DFT results

Fr2LaInI6 [Fm-3m] by GGA-PBEsol → volume 51 Å³/atom
MoSiGe [#153], at 9 GPa by r²SCAN (remark: without LO-TO splitting) → highest zone-center phonon frequency 378 cm-1
B3As2Sb [Imm2] by PET-MAD-S 1.6 (machine-learned potential) → formation energy 0.1 eV/atom
CaTaNO2 [#140] by BLYP → hole mass (harmonic mean over directions) 0.407 m_e
ZrHfAlC [P-3m1] by MACE-MPA-0 (machine-learned potential) → shear modulus (Hill average) 86.55 GPa, Young's modulus (Hill average) 214.4 GPa, elastic constant C11 244.5 GPa, elastic constant C12 79.23 GPa, elastic constant C13 79.70 GPa, elastic constant C33 264.6 GPa
Ti2FeCoAl8 [#139] by r2SCAN+SOC → net magnetic moment 0.1 μB/atom
ordered ZnSe0.75Te0.25 [#25], +1.8% shear strain between [100] and [001] by r2SCAN+rVV10 → energy relative to the unstrained cell 0.367 meV/atom, shear stress 0.275 GPa
ordered Cd0.75Zn0.25S0.75Te0.25 [#6] by HSE → formation energy -0.8 eV/atom
ordered Cd0.6Zn0.4Se0.4Te0.6 [#160], +1.5% biaxial strain in the (0001) plane, other dimensions held by r2SCAN+D3(BJ) → theoretical smallest direct gap 0.833 eV
Pb4O2SBr2 [C2/m] by GGA-PBEsol → bulk modulus 31 GPa
SrCdSn2O6 [#146] by MACE-MPA-0 (machine-learned potential) → shear modulus (Hill average) 44.71 GPa, Young's modulus (Hill average) 118.8 GPa, highest zone-centre vibration of the computed cell 584.3 cm⁻¹, energy of mixing from CdSnO3 and SrSnO3 in the R-3 structure -6.411 meV/atom, Poisson's ratio (Hill average) 0.328, longitudinal speed of sound in a polycrystal 5.324 km/s
Rb2NaBeF6 [Fm-3m] by HSE (remark: without LO-TO splitting) → highest zone-center phonon frequency 431 cm-1
Rb2PdF5 [#123] by HSE → elastic constant C33 108.5 GPa, elastic constant C44 5.92 GPa, Poisson's ratio (Hill average) 0.290, longitudinal speed of sound in a polycrystal 3.071 km/s, transverse speed of sound in a polycrystal 1.671 km/s, elastic Debye temperature 203.9 K
Cs2TaOI4Br [#107] by WC (remark: without LO-TO splitting) → highest zone-center phonon frequency 931 cm-1
TaCuGeSi [#129] by SevenNet-l3i5 (machine-learned potential) → shear modulus (Hill average) 61.33 GPa, Young's modulus (Hill average) 164.1 GPa, elastic constant C11 227.0 GPa, elastic constant C12 142.6 GPa, elastic constant C13 133.3 GPa, elastic constant C33 241.3 GPa
AlInGa4P4Sb2 [P1] by HSE → highest zone-centre vibration of the computed cell 418.3 cm⁻¹, energy of mixing from InGa2P2Sb and AlGa2P2Sb in the Cm structure 2.308 meV/atom
strontium oxide (SrO) [#136] by r²SCAN → lowest optical phonon at the zone centre (negative if imaginary) 46.33 cm⁻¹
ZnAl2SnN4 [#82], on the lattice of ZnGa2SnN4 by revPBE0 → theoretical band gap 3.5 eV
Hg7Se2Te5 [#160] by r²SCAN → formation energy -0.2 eV/atom
Mg5ZnSe6 [#8] by GGA-PBEsol → mean electronic relative permittivity 5.137, long-wavelength refractive index (mean over directions) 2.267
AgAl2AsSe2 [I-4m2] by PET-OMat-S (machine-learned potential) → formation energy -0.6 eV/atom
iron(III) tantalate (FeTaO4) [#119], -3.6% biaxial strain in the (001) plane, other dimensions held by r2SCAN0 → theoretical band gap 4.5 eV
LaPtCuGa [#160] by r²SCAN → resistivity from phonons at 300 K (in the basal plane) 25.06 μΩ cm, resistivity from phonons at 300 K (along c) 80.24 μΩ cm, electron-phonon coupling constant λ 0.715, electrons' mean free path at 300 K 4.474 nm
ordered Sr0.5Ca0.5SO4 [#164] by HSE → lowest optical phonon at the zone centre (negative if imaginary) -56.09 cm⁻¹